Calculated properties

Formula	Symmetry	Case	Functional	Remark	Result	expt.
WSe2	P-6m2	[11-20], [1-100] shear strain component = +5.4%	GFN1-xTB (tight binding)	doubtful	m_e* 0.67 m_e	-
MnCoSi	P-62m	-	OFR2	doubtful: it includes the strain energy of another functional's geometry	formation enthalpy -0.44 eV/atom	-
HfZrPt12In2	I4/mmm	(110) in-plane biaxial strain of +1.5%	HSE06	-	calculated electronic band gap 0.00 eV	-
HfNbGaC	P-6m2	cell parameters taken from TiNbGaC	PBEsol	-	elastic constant C33 382.1 GPa; elastic constant C44 164.2 GPa; Poisson's ratio (Voigt–Reuss–Hill average) 0.271; longitudinal acoustic velocity (polycrystalline average) 6.334 km s⁻¹; transverse acoustic velocity v_T in polycrystalline form 3.551 km s⁻¹; θ_D from the mean sound velocity 492.1 K	-
Be4CdSe5	P3m1	-	r²SCAN	-	formation enthalpy -0.82 eV/atom	-
Fe2Ru9Cu	P4/mmm	(001) in-plane biaxial strain of +1.5%	PBEsol	-	net magnetic moment μ 0.09 Bohr magnetons per atom	-
PbMn2F6	P-31m	no spin	optB88-vdW	-	energy referenced to the solution from a ferromagnetic initial guess 2502 meV per Mn atom	-
body-centered cubic V	-	(111)-plane biaxial strain: +2%, cell clamped out of plane	HSE06	-	calculated electronic band gap 0.00 eV	unstrained V (Im-3m): band gap = 0 eV (a metal, no gap)
FeCoPd5	R3m	-	EAM (force field)	-	volume 13.9 Å^3/atom	-
Mg3Hg3Se2Te4	P3m1	-	HSE12s	-	calculated electronic band gap 0.83 eV	-
Si2CN4	Aea2	(010) in-plane biaxial strain of -4.5%	WC	-	calculated electronic band gap 4.16 eV	-
Mn3Cr5Fe3Si5	R3m	+3% biaxial strain in the (0001) plane, other dimensions held	r²SCAN	doubtful: the cells may be in different spin or electronic states, so their differences needn't come from the stated change	average DOS within approximately ±0.4 eV of the Fermi level 0.588 states/eV per atom	-